Simulation summary

When Cr_Al in aluminum nitride (charge-neutral, N↑ − N↓ = 3) is calculated with PBEsol (partly with r2SCAN force constants) + T-matrix (remark: not checked against measurements; leaves out scattering by the defect's spin or reorientation; from a small supercell, whose images affect the defect strongly; the force constants are rough; sensitive to a small gap between the defect's levels), the lowest phonon resonance frequency (sharp or broad resonance) in the scattering phase shifts is 3.8 THz.

When K on Si's site in diamond cubic Si (Fd-3m) (neutral, 1 unpaired electron, K relaxed off the site) is calculated with r2SCAN + T-matrix (remark: not checked against measurements; leaves out scattering by the defect's spin or reorientation; rough, as an atom is too loosely held to be harmonic), the lowest phonon resonance frequency (sharp or broad resonance) in the scattering phase shifts is 1.4 THz.

When Au_In in bixbyite indium oxide (+2 charge state, on the S₆ indium site) is calculated with HSE06 (partly with r2SCAN force constants) + T-matrix (remark: not checked against measurements; the defect's scattering is probably a little low; a charged defect's resonance can depend on the cell's size), the lowest phonon resonance frequency (sharp or broad resonance) in the scattering phase shifts is 3.8 THz.

We ran r2SCAN + T-matrix on Niᵢ in monoclinic hafnium oxide (defect charge of +2) (remark: not checked against measurements; the defect's scattering is probably a little low; a charged defect's resonance can depend on the cell's size; the host's anharmonic force constants fit less well than usual) and found that its lowest phonon resonance frequency (sharp or broad resonance) in the scattering phase shifts is 4.7 THz.

We ran PBEsol (partly with r2SCAN force constants) + T-matrix on Pt on C's site in 4H-SiC (P63mc) (4H polytype, quasi-cubic (k) C site, neutral) (remark: not checked against measurements; from a small supercell, whose images affect the defect strongly) and found that its lowest phonon resonance frequency (sharp or broad resonance) in the scattering phase shifts is 3.0 THz.

We ran PBEsol (partly with r2SCAN force constants) + T-matrix on Ni_In in indium phosphide (charge state -1, 2 unpaired electrons) (remark: not checked against measurements; the defect's scattering is probably a little low; a charged defect's resonance can depend on the cell's size; leaves out scattering by the defect's spin or reorientation; from a small supercell, whose images affect the defect strongly; sensitive to a small gap between the defect's levels) and found that its lowest phonon resonance frequency (sharp or broad resonance) in the scattering phase shifts is 1.1 THz.

We ran PBEsol (partly with r2SCAN force constants) + T-matrix on As on N's site in β-Si3N4 (P63/m) (6h N site, neutral, As relaxed off the site) (remark: not checked against measurements; this method makes the pure crystal's conductivity far too high) and found that its lowest phonon resonance frequency (sharp or broad resonance) in the scattering phase shifts is 3.2 THz.

We ran r2SCAN + T-matrix on Niᵢ in zinc blende boron phosphide (F-43m, #216) (charge state +1, 1 unpaired electron) (remark: not checked against measurements; leaves out scattering by the defect's spin or reorientation; sensitive to a small gap between the defect's levels) and found that its lowest phonon resonance frequency (sharp or broad resonance) in the scattering phase shifts is 3.2 THz.

We ran HSE06 (partly with r2SCAN force constants) + T-matrix on Naᵢ in c-boron nitride (defect charge of +1) (remark: not checked against measurements; the defect's scattering is probably a little low; a charged defect's resonance can depend on the cell's size) and found that its lowest phonon resonance frequency (sharp or broad resonance) in the scattering phase shifts is 11 THz.

When La_Mg in magnesium oxide (defect charge of +1) is calculated with PBEsol (partly with r2SCAN force constants) + T-matrix (remark: not checked against measurements; the defect's scattering is probably a little low; a charged defect's resonance can depend on the cell's size), the lowest phonon resonance frequency (sharp or broad resonance) in the scattering phase shifts is 3.7 THz.

When S on O's site in wurtzite BeO (P63mc) (neutral) is calculated with HSE06 (partly with r2SCAN force constants) + T-matrix (remark: not checked against measurements), the lowest phonon resonance frequency (sharp or broad resonance) in the scattering phase shifts is 9.0 THz.

We ran HSE06 (partly with r2SCAN force constants) + T-matrix on Mg on In's site in ZnInGaO4 (R3m) (ordered model, charge +1) (remark: not checked against measurements; the defect's scattering is probably a little low; a charged defect's resonance can depend on the cell's size; the real, disordered material conducts heat much less well) and found that its lowest phonon resonance frequency (sharp or broad resonance) in the scattering phase shifts is 2.6 THz.